[GGA-PBEsol] Pb3Sn2Se5 (lead tin selenide) (Immm), (001)-oriented surface, thickness t = 10.7 Å: calculated electronic band gap = 0.00 eV
[r²SCAN] In3Ga3N5As (Cm), S_N defect (site 4 of 5), sublattice concentration 1/15: unit cell dimension a = 13.19 Å, cell length b = 3.539 Å, c lattice constant = 8.397 Å, average nearest-neighbor distance at the 4-coordinate dopant site = 2.545 Å, change in average atomic volume = 3.737 %
[LDA] CsAgTeCl6 (P312) (remark: doubtful): effective mass of electrons = 1.41 m_e
[HISS] NbCoP (niobium cobalt phosphide) (P-62m): calculated electronic band gap = 0.00 eV
[HSE] GeSb2Se2Te2 (Cm), As_Te defect (next to 3 Sb), sublattice concentration 1/12: calculated E_LUMO − E_HOMO = 0.000 eV
[GGA-PBEsol] MgCd3STe3 (R3m), (11-20)-oriented surface, thickness t = 6.7 Å: calculated electronic band gap = 1.71 eV
[GGA-PBEsol] intermetallic EuIrPt (Imma): average DOS within approximately ±0.4 eV of the Fermi level = 2.580 states/eV per atom, spin polarization near EF = 80.31 %, highest spin moment of any atom = 6.454 μ_B, formation energy referenced to the Fd-3m phases of EuPt2 and EuIr2 = 10.35 meV per atom
[r²SCAN] In2BiSe4 (indium bismuth selenide) (Imma), As_Se defect (next to 1 Bi and 3 In), sublattice concentration 1/16: unit cell dimension a = 8.287 Å, cell length b = 8.363 Å, c lattice constant = 11.88 Å, average nearest-neighbor distance at the 4-coordinate dopant site = 2.719 Å, change in average atomic volume = -0.674 %
[HSE] Zr2Ti3NbN6 (zirconium titanium niobium nitride) (Pmm2), V_Ti× defect (site 1 of 3), calculated in a cell of 48 atoms: average DOS within approximately ±0.4 eV of the Fermi level = 0.305 states/eV per atom
[HSE] ordered Sr0.5Ca0.5Si2 (I-4m2), (100)-oriented surface, thickness t = 6.5 Å: calculated electronic band gap = 0.00 eV
[GFN1-xTB (tight binding)] Ge5Si2C (Cmm2), As substituting for C, 1 in 4: average DOS within approximately ±0.4 eV of the Fermi level = 0.206 states/eV per atom
[r²SCAN] intermetallic V3Mo2Sn (Cmmm): mean interatomic distance between vanadium and its 8 nearest neighbouring atoms = 2.704 Å
[PBEsol+DMFT] Mo3MnAl2C2 (P3m1), (11-20) surface, 5.9 Å film: largest screened d-shell local moment in the paramagnetic phase = 2.567 μ_B, instantaneous d-shell moment (maximum over sites) = 2.973 μ_B
[PBEsol+DMFT] intermetallic Mn2AgAl3 (P4/mmm): largest screened d-shell local moment in the paramagnetic phase = 2.455 μ_B, instantaneous d-shell moment (maximum over sites) = 2.894 μ_B
[HSE] KCdAs (P4/nmm), (100) surface, 9.0 Å film: mean distance to the closest neighbouring atom = 2.937 Å, geometric slab thickness excluding atomic radii = 7.051 Å, shortest interatomic distance = 2.629 Å
[r²SCAN] Be2Cu4SnGeS8 (C2) (remark: doubtful): effective mass of electrons = 0.27 m_e
[r²SCAN] In2Al3P2As3 (Imm2): unit cell dimension a = 4.064 Å, cell length b = 4.075 Å, c lattice constant = 28.88 Å
[HSE12] intermetallic HfNiCuIn (F-43m): average DOS within approximately ±0.4 eV of the Fermi level = 0.234 states/eV per atom
[HSE] Mg2RuSn (P63/mmc), neutral Mg-on-Ru antisite, 32-atom cell, from the pure elements (remark: doubtful: it includes the strain energy of another functional's geometry): defect formation energy = 0.75 eV
[HSE] intermetallic Sc3AuIn2 (P4/mmm), (110)-oriented surface, thickness t = 9.4 Å: calculated electronic band gap = 0.00 eV
[HSE03] Nb2V2C3 (niobium vanadium carbide) (C2/m), (001)-oriented surface, thickness t = 14.9 Å: calculated electronic band gap = 0.00 eV
[r²SCAN] La6CN2 (P-1), (110)-oriented surface, thickness t = 9.3 Å (remark: doubtful: the cells may differ in a second way, such as a distortion that only some of them made, so their differences needn't come from the stated change): work function = 2.61 eV
[r²SCAN+rVV10] YPdBC (P4/nmm), V_B× defect, supercell size: 32 atoms, reference: pure elements: defect formation energy = 2.58 eV
[PET-OMAD-S+D3(BJ) (machine-learned potential)] W2Se3Te (P2/m): average volume per atom = 19.9 Å^3/atom